r2SCAN+D4 predicts that hexagonal CaZn₂O₃ (P6₃mc) has an electron band mass of 0.27 m_e.